{"compound": "RP-structured Ba3Ti2O7", "system": "(001) film at 0% biaxial strain, space group Fmm2, the ideal Ruddlesden-Popper cell's axes a ≤ b, single domain at 0 K and fixed strain", "method": "r2SCAN+rVV10 with PBEsol's Born charges and ε∞", "remark": "this method missed its lab check; functionals disagree on how polar it is; the cell is polar, so this may be a frozen ferroelectric's response", "lowest principal static dielectric constant": 27.6, "second-largest eigenvalue of the total (electronic + ionic) dielectric tensor": 44.2, "largest principal static dielectric constant": 72.2}
{"compound": "rutile TiO2", "system": "(111) film strained 50% of the way to the lattice of WO2, space group C2/c, the ideal rutile cell's axes a ≤ b, single domain at 0 K and fixed strain", "method": "r2SCAN+rVV10 with PBEsol's Born charges and ε∞", "remark": "this method missed its lab check; undoped rutile TiO2 comes out much too soft", "lowest principal static dielectric constant": 99.5, "second-largest eigenvalue of the total (electronic + ionic) dielectric tensor": 115, "largest principal static dielectric constant": 236}
{"compound": "rutile TiO2 with 4 Ti replaced by Sn in a supercell of 8 formula units", "system": "one quasi-random cell, stress-free, space group Cm, the ideal rutile cell's axes a ≤ b, single domain at 0 K and fixed strain", "method": "r2SCAN+rVV10 with PBEsol's Born charges and ε∞", "remark": "this method missed its lab check; the cell is polar, so this may be a frozen ferroelectric's response; undoped rutile TiO2 comes out much too soft", "lowest principal static dielectric constant": 33.7, "second-largest eigenvalue of the total (electronic + ionic) dielectric tensor": 43.3, "largest principal static dielectric constant": 47.2}
{"compound": "anatase TiO2 with 1 Sn for Ti in 8 formula units", "system": "(001) film at +2% biaxial strain, space group P2, the ideal anatase cell's axes a ≤ b, single domain at 0 K and fixed strain", "method": "r2SCAN+rVV10 with PBEsol's Born charges and ε∞", "remark": "this method missed its lab check; functionals disagree on whether it's polar", "lowest principal static dielectric constant": 25.0, "second-largest eigenvalue of the total (electronic + ionic) dielectric tensor": 114, "largest principal static dielectric constant": 119}
{"compound": "perovskite SrTiO3 with 1 La for Sr and 1 Ga for Ti in 8 formula units", "system": "one quasi-random cell, stress-free, space group P1, pseudocubic axes a ≤ b ≤ c, single domain at 0 K and fixed strain", "method": "PBEsol", "remark": "the same calculation in r2SCAN+rVV10 missed its lab check; a very soft mode makes the permittivity uncertain along one axis; functionals disagree on how polar it is; the cell is polar, so this may be a frozen ferroelectric's response; omits the quantum motion that keeps real SrTiO3 non-polar", "lowest principal static dielectric constant": 198, "second-largest eigenvalue of the total (electronic + ionic) dielectric tensor": 405, "largest principal static dielectric constant": 560}
{"compound": "SrTiO3-based perovskite alloy with 4 La on the Sr sublattice and 4 Al on the Ti sublattice per 8 formula units", "system": "one quasi-random cell, stress-free, space group Cc, pseudocubic axes a ≤ b ≤ c, single domain at 0 K and fixed strain", "method": "r2SCAN+rVV10 with PBEsol's Born charges and ε∞", "remark": "this method missed its lab check; omits the quantum motion that keeps real SrTiO3 non-polar", "lowest principal static dielectric constant": 39.0, "second-largest eigenvalue of the total (electronic + ionic) dielectric tensor": 40.5, "largest principal static dielectric constant": 49.1}
{"compound": "CaZrO3 with the perovskite structure", "system": "(110) film at -2% biaxial strain, space group Pnma, pseudocubic axes a ≤ b, single domain at 0 K and fixed strain", "method": "r2SCAN+rVV10 with PBEsol's Born charges and ε∞", "remark": "not checked against measurements", "lowest principal static dielectric constant": 28.0, "second-largest eigenvalue of the total (electronic + ionic) dielectric tensor": 29.3, "largest principal static dielectric constant": 35.1}
{"compound": "perovskite-type SrTiO3 incorporating 2 H in the interstices and 1 vacancy on the Sr sublattice per 8 formula units", "system": "lowest arrangement found, stress-free, space group Pm, pseudocubic axes a ≤ b ≤ c, single domain at 0 K and fixed strain", "method": "LDA", "remark": "the same calculation in r2SCAN+rVV10 missed its lab check; the cell is polar, so this may be a frozen ferroelectric's response; omits the quantum motion that keeps real SrTiO3 non-polar", "lowest principal static dielectric constant": 41.9, "second-largest eigenvalue of the total (electronic + ionic) dielectric tensor": 114, "largest principal static dielectric constant": 142}
{"compound": "anatase modification of TiO2", "system": "(112) film at -3% biaxial strain, space group C2/c, the ideal anatase cell's axes a ≤ b, single domain at 0 K and fixed strain", "method": "r2SCAN+rVV10 with PBEsol's Born charges and ε∞", "remark": "this method missed its lab check", "lowest principal static dielectric constant": 24.5, "second-largest eigenvalue of the total (electronic + ionic) dielectric tensor": 45.4, "largest principal static dielectric constant": 59.1}
{"compound": "Ruddlesden-Popper Sr3Hf2O7", "system": "(001) film at -2% biaxial strain, space group C2/c, the ideal Ruddlesden-Popper cell's axes a ≤ b, single domain at 0 K and fixed strain", "method": "LDA", "remark": "not checked against measurements", "lowest principal static dielectric constant": 16.4, "second-largest eigenvalue of the total (electronic + ionic) dielectric tensor": 24.9, "largest principal static dielectric constant": 35.4}
{"compound": "Ruddlesden-Popper Ca4Sn3O10", "system": "stress-free, space group P21/c, the ideal Ruddlesden-Popper cell's axes a ≤ b, single domain at 0 K and fixed strain", "method": "r2SCAN+rVV10 with PBEsol's Born charges and ε∞", "remark": "the Ruddlesden-Popper cell can't hold tilts that may lower it", "lowest principal static dielectric constant": 13.4, "second-largest eigenvalue of the total (electronic + ionic) dielectric tensor": 13.7, "largest principal static dielectric constant": 15.0}
{"compound": "PbTiO3 with the perovskite structure", "system": "(001) film at 0% biaxial strain, space group Amm2, pseudocubic axes a ≤ b, single domain at 0 K and fixed strain", "method": "LDA", "remark": "the same calculation in r2SCAN+rVV10 missed its lab check; a very soft mode makes the permittivity uncertain normal to the film; functionals disagree over twofold along one direction; the cell is polar, so this may be a frozen ferroelectric's response", "lowest principal static dielectric constant": 44.3, "second-largest eigenvalue of the total (electronic + ionic) dielectric tensor": 600, "largest principal static dielectric constant": 1350}
{"compound": "TiO2 in the rutile structure with Sr on 1 of the Ti sites and H on 2 of the interstitial sites in 16 formula units", "system": "lowest arrangement found, stress-free, space group P1, the ideal rutile cell's axes a ≤ b, single domain at 0 K and fixed strain", "method": "LDA", "remark": "the same calculation in r2SCAN+rVV10 missed its lab check; the rutile cell can't hold a distortion that may lower it; undoped rutile TiO2 comes out much too soft", "lowest principal static dielectric constant": 92.2, "second-largest eigenvalue of the total (electronic + ionic) dielectric tensor": 98.4, "largest principal static dielectric constant": 138}
{"compound": "perovskite SrTiO3 with 1 Ba for Sr in 4 formula units", "system": "(001) film clamped to the lattice of SrMoO3, space group Pmm2, pseudocubic axes a ≤ b, single domain at 0 K and fixed strain", "method": "r2SCAN+rVV10 with PBEsol's Born charges and ε∞", "remark": "this method missed its lab check; for one orientation of the dopants; the cell is polar, so this may be a frozen ferroelectric's response; omits the quantum motion that keeps real SrTiO3 non-polar", "lowest principal static dielectric constant": 53.8, "second-largest eigenvalue of the total (electronic + ionic) dielectric tensor": 104, "largest principal static dielectric constant": 238}
{"compound": "rutile TiO2 with 2 Al_Ti and 1 V_O per 8-f.u. cell", "system": "lowest arrangement found, (110) film strained 50% of the way to the lattice of SnO2, space group Cm, the ideal rutile cell's axes a ≤ b, single domain at 0 K and fixed strain", "method": "LDA", "remark": "the same calculation in r2SCAN+rVV10 missed its lab check; functionals disagree on whether it's polar; the cell is polar, so this may be a frozen ferroelectric's response; undoped rutile TiO2 comes out much too soft", "lowest principal static dielectric constant": 32.3, "second-largest eigenvalue of the total (electronic + ionic) dielectric tensor": 70.7, "largest principal static dielectric constant": 108}
{"compound": "rutile TiO2 with 1 Ti replaced by Sn in a supercell of 8 formula units", "system": "(110) film clamped to the lattice of MoO2, space group Cm, the ideal rutile cell's axes a ≤ b, single domain at 0 K and fixed strain", "method": "PBEsol", "remark": "the same calculation in r2SCAN+rVV10 missed its lab check; the cell is polar, so this may be a frozen ferroelectric's response; undoped rutile TiO2 comes out much too soft", "lowest principal static dielectric constant": 27.6, "second-largest eigenvalue of the total (electronic + ionic) dielectric tensor": 74.9, "largest principal static dielectric constant": 98.2}